{"formula": "LiTiTe₂", "sg": "No. 164", "xc": "MACE-MPA-0 (machine-learned potential)", "enthalpy of formation [eV per atom]": -0.85}
{"formula": "Ga₂InB₂P₅", "sg": "No. 8", "xc": "hybrid DFT (HSE06)", "enthalpy of formation [eV per atom]": -0.23}
{"formula": "Au₅Li", "sg": "No. 123", "xc": "MACE-MPA-0 (machine-learned potential)", "enthalpy of formation [eV per atom]": -0.17}
{"formula": "MgZn3TeS2Se", "sg": "Amm2", "xc": "DFT-LDA", "enthalpy of formation [eV per atom]": -0.78}
{"formula": "K₄AgCl₅", "sg": "No. 166", "xc": "optPBE-vdW", "enthalpy of formation [eV per atom]": -1.87}
{"formula": "ordered In₀.₅Ga₀.₅Se", "sg": "No. 31", "xc": "PET-OMAD-S (machine-learned potential)", "enthalpy of formation [eV per atom]": -0.46}
{"formula": "TaIn₂F₈", "sg": "No. 12", "xc": "mBEEF", "remark": "doubtful: it includes the strain energy of another functional's geometry", "enthalpy of formation [eV per atom]": -2.77}
{"formula": "Sc₂C", "sg": "No. 164", "xc": "DFT-LDA", "enthalpy of formation [eV per atom]": -0.46}
{"formula": "PtMnTe₄", "sg": "No. 10", "xc": "vdW-DF-cx", "remark": "not the ground state; doubtful: it includes the strain energy of another functional's geometry", "enthalpy of formation [eV per atom]": -0.18}
{"formula": "SrPt₂Ga₃", "sg": "No. 191", "xc": "WC", "remark": "doubtful: it includes the strain energy of another functional's geometry", "enthalpy of formation [eV per atom]": -0.67}
{"formula": "BAl₆P₆As", "sg": "No. 160", "xc": "DFT-LDA", "remark": "doubtful: it includes the strain energy of another functional's geometry", "enthalpy of formation [eV per atom]": -0.42}
{"formula": "ordered Cd₀.₈Hg₀.₂Te", "sg": "No. 119", "xc": "DFT (PBEsol)", "enthalpy of formation [eV per atom]": -0.33}